Tetrakis(tert-butoxo)hafnium adsorbed on clean (110)-oriented NiAl surface (surface cell area 0.92 nm²) was studied in r²SCAN+rVV10 (remark: crowded by its periodic images), where its Δμz of the cell on adsorption, with z along the outward normal and positive meaning positive end outward equals 0.82 e Å, its change in work function upon adsorption equals -1.61 eV, its ΔE_ZPE of adsorption equals 0.13 eV and its harmonic adsorption entropy at 250 °C and 1 bar equals -313 J/(mol K).
Within optB88-vdW//r²SCAN+rVV10, the reaction Mo(CO)6 → Mo(CO)5* + CO* at a full inhibitor layer of (dimethylamino)dimethyl(octyl)silane (bound by SiMe2(nOct)(NMe2) → SiC12H28N* + ½ H2; 2.6 per nm²) on bare Mo(110) slab (surface cell area 1.54 nm²) (remark: not checked against measurements; other bonds change too; the inhibitors move aside, over an unknown barrier; the top may be a constrained point on the way into the layer) is found to have an apparent barrier (transition state vs. separated reactants) of 2.99 eV and a transition-state energy difference between the inhibited and uninhibited surfaces (inhibited − uninhibited, each at its best site) of 7.30 eV.
The reaction Ru(EtCp)2 → Ru(EtCp)* + EtCp* (Ru(EtCp)2 = bis(ethylcyclopentadienyl)ruthenium) on bare amorphous HfO2 (1.19 nm² cell) was studied in r²SCAN+rVV10 (remark: not checked against measurements; one patch of a glass that a learned potential made), where its reaction energy to the adsorbed products relative to the separated reactants (annealed surface) equals -0.91 eV.
The reaction Ru(tmm)(CO)3 → Ru(tmm)(CO)2* + CO (Ru(tmm)(CO)3 = tricarbonyl(trimethylenemethane)ruthenium) at a full inhibitor layer of (dimethylamino)trimethylsilane (bound by SiMe3(NMe2) + H* → SiC3H9* + C2H7N; 2.5 per nm²), less one molecule per cell, on α-cristobalite SiO₂(101) slab terminated by single silanols at a coverage of 4.9 nm⁻² (in-plane cell area 1.63 nm², pressure of the gas 10 Pa) was studied in transition-state theory on r²SCAN+rVV10 (remark: not checked against measurements; with estimated vibrations), where its log10(A / s⁻¹) for the reaction from the adsorbed state at 250 °C equals 13.7 and its log10[k(250 °C)/s⁻¹] for the adsorbed precursor state reacting equals -4.5.
Within RPBE//r²SCAN+rVV10, (1-ethyl-1,4-cyclohexadiene)(ethylbenzene)ruthenium adsorbed on bare Co(0001) slab (surface cell area 1.47 nm²) (remark: not checked against measurements; the adsorbed molecule has a nearly broken bond) is found to have a non-dissociative adsorption energy (negative if bound) of 1.28 eV.
Within r²SCAN+rVV10, the reaction Ru(acac)2(CO)2 → Ru(acac)2(CO)* + CO* (Ru(acac)2(CO)2 = bis(acetylacetonato)dicarbonylruthenium) at a full inhibitor layer of butanethiol (bound by BuSH → C4H9S* + ½ H2; 5.7 per nm²) on bare Ru(0001) slab (surface cell area 1.57 nm²) (remark: not checked against measurements; a surface atom is drawn up, over an unknown barrier; from a constrained structure, not a true saddle) is found to have an apparent barrier (transition state vs. separated reactants) of 5.18 eV, an activation barrier relative to the adsorbed state of 5.79 eV and a transition-state energy difference between the inhibited and uninhibited surfaces (inhibited − uninhibited, each at its best site) of 8.99 eV.
Within transition-state theory on optB88-vdW//r²SCAN+rVV10, the reaction Y(MeCp)3 → C18H20Y* + H* (by C-H scission, on the surface's metal atoms; Y(MeCp)3 = tris(methylcyclopentadienyl)yttrium) at a full inhibitor layer of butanethiol (bound by BuSH → C4H9S* + ½ H2; 5.6 per nm²) on clean (100)-oriented TiN surface (in-plane cell area 1.78 nm², pressure of the gas 10 Pa) (remark: not checked against measurements; from a constrained structure, not a true saddle; its electronic state is in doubt; the final products' energy is unknown; the inhibitors move aside, over an unknown barrier; the reference layer relaxed to a lower form; with estimated vibrations) is found to have a log10(r_net / s⁻¹) per site at 150 °C, competing reactions neglected of -55.9, a log10(r_net / s⁻¹) per site at 250 °C, competing reactions neglected of -45.5 and a log10(r_net / s⁻¹) per site at 350 °C, competing reactions neglected of -38.3.
An inhibitor layer of diethyl disulfide (bound by Et2S2 → 2 C2H5S*) on bare Cu(111) (1.48 nm² cell) was studied in rev-vdW-DF2//r²SCAN+rVV10 (remark: r2SCAN+rVV10 missed its lab check on layers' densities and losses), where its full-layer coverage, until sites run out or further molecules gain over 1.3 eV less than the first equals 2.7 molecules per nm².
Within ωB97M-V//r²SCAN+rVV10, the reaction N-H* + RuCp2 → N-Ru(C5H5)* + CpH (RuCp2 = bis(cyclopentadienyl)ruthenium) on amorphous Si2N2O with 1.7 NH2, 3.4 OH and 3.4 NH per nm² (1.18 nm² cell) (remark: not checked against measurements; its edge-sharing tetrahedra may be unusually reactive; one patch of a glass that a learned potential made; the slab has a lower form) is found to have an E(adsorbed products) − E(separated reactants) of 1.14 eV, an overall reaction energy, separated reactants to separated products of 2.68 eV and an E_des of the gaseous product of 1.54 eV.
Within r²SCAN+rVV10, the reaction O-H* + MoCl5 → O-MoCl4* + HCl at a full inhibitor layer of 1,2-ethanedithiol (bound by ethanedithiol + OH* → C2H5S2* + H2O; 2.7 per nm²) on amorphous Al₂O₃ surface bearing 7.2 OH groups per nm² (surface cell area 1.11 nm²) (remark: an unconfirmed saddle; one patch of a glass that a learned potential made; the slab has a lower form) is found to have a H–Cl distance between the reacting atoms in the transition state of 1.45 Å, a Mo–O distance between the reacting atoms in the transition state of 1.92 Å, an O–H distance between the reacting atoms in the transition state of 1.38 Å and a Mo–Cl distance between the reacting atoms in the transition state of 2.59 Å.
H2 adsorbed on wurtzite CoO(0001) with 5.7 bridging OH per nm² (a model of cobalt's native oxide), carrying the product of Ru(dmbd)(CO)3 → Ru(dmbd)(CO)2* + CO (1.40 nm² cell) was studied in rev-vdW-DF2//r²SCAN+rVV10 (remark: not checked against measurements; this method nearly closes the oxide's gap), where its non-dissociative adsorption energy (negative if bound) equals -0.07 eV.
Within transition-state theory on rev-vdW-DF2//r²SCAN+rVV10, H2 adsorbed on a full inhibitor layer of aniline (bound by aniline + OH* → C6H6N* + H2O; 2.7 per nm²) on amorphous MoO₃ surface bearing 4.1 OH groups per square nanometer, a model of the native oxide on Mo metal (in-plane cell area 1.46 nm², pressure of the gas 10 Pa) (remark: r2SCAN+rVV10 missed its lab check on layers' densities and losses; one patch of a glass that a learned potential made) is found to have a common logarithm of the fraction of sites occupied by the intact molecule at equilibrium at 250 °C, disregarding reactions of -7.1.
Within transition-state theory on rev-vdW-DF2//r²SCAN+rVV10 (no better than guessing on published processes), the initial uptake of (cyclopentadienyl)tris(dimethylamido)hafnium with no inhibitor on clean Cu(100) compared with amorphous SiO₂ with an OH density of 4.1 nm⁻² (gas-phase precursor at a pressure of 10 Pa) (remark: this method missed its lab check on sticking probabilities; first steps on ideal surfaces, not a film's selectivity; one patch of a glass that a learned potential made; the slab has a lower form; this approach missed its lab check on selectivity; uptake on Cu(100) may be too high) is found to have a log10 of the uptake rate ratio of Cu(100) to SiO₂ at 150 °C of -4.6 and a log10 of the uptake rate ratio of Cu(100) to SiO₂ at 250 °C of -5.8.
The reaction Mo(NtBu)2(NMe2)* + H2 → MoH(NtBu)2* + HNMe2 on amorphous WO3 with 4.1 OH per nm² (a model of tungsten's native oxide), carrying the product of O-H* + Mo(NtBu)2(NMe2)2 → O-Mo(NtBu)2(NMe2)* + HNMe2 (1.46 nm² cell, gas at 10 Pa) was studied in transition-state theory on rev-vdW-DF2//r²SCAN+rVV10 (remark: not checked against measurements; one patch of a glass that a learned potential made; the precursor's own reaction is doubtful), where its activation energy for reaction out of the adsorbed state from the Arrhenius equation at 250 °C equals 1.35 eV, its log10[k(250 °C)/s⁻¹] for the adsorbed precursor state reacting equals -2.1, its log10 of the rate constant of the reverse reaction in s⁻¹ at 250 °C equals 2.5 and its lg of the reactive collision probability at the surface at 250 °C equals -15.2.
Within transition-state theory on r²SCAN+rVV10, the reaction Ru(acac)3 → Ru(acac)2* + acac* (Ru(acac)3 = tris(acetylacetonato)ruthenium) on distorted cubic TaN(100), bare (in-plane cell area 1.54 nm², pressure of the gas 10 Pa) (remark: this method missed its lab check on sticking probabilities; crowded by its periodic images; from a constrained structure, not a true saddle; the adsorbed molecule has a nearly broken bond; the ideal slab's distortion is peculiar to this cell; with estimated vibrations) is found to have an activation energy for reaction out of the adsorbed state from the Arrhenius equation at 250 °C of 0.65 eV, a log10(A / s⁻¹) for the reaction from the adsorbed state at 250 °C of 12.0 and a log10[k(250 °C)/s⁻¹] for the adsorbed precursor state reacting of 5.8.
Within transition-state theory on optB88-vdW//r²SCAN+rVV10, the reaction W-[C4H11Si]* + MoCl5 → W-MoCl4* + [C4H11Si]Cl at a full inhibitor layer of butylsilane (bound by SiH3(nBu) → SiC4H11* + ½ H2; 4.7 per nm²) on bare W(110) slab (in-plane cell area 1.48 nm², pressure of the gas 10 Pa) (remark: not checked against measurements; from a constrained structure, not a true saddle; other bonds change too; the adsorbed precursor is ionized, so this holds only at about one per cell; the top is only an upper limit; the top may be a constrained point on the way into the layer; with estimated vibrations) is found to have a log10(r_net / s⁻¹) per site at 250 °C, competing reactions neglected of -1.1, a log10(r_net / s⁻¹) per site at 400 °C, competing reactions neglected of -1.1 and a log10(r_net / s⁻¹) per site at 550 °C, competing reactions neglected of -1.1.